Computed values

Compound & Symmetry & System & Theory & Remark & Mean nearest-neighbour distance [Å] & Minimum distance from Mn to its nearest neighbors [Å] & Maximum first-shell Mn–neighbour separation r$_{max}$ [Å] \\
\hline
Ti4Mn3Pd & P4/mmm & +1.6% uniaxial strain along [110], other dimensions held & DFT-r2SCAN & doubtful & 2.625 & 2.600 & 2.700 \\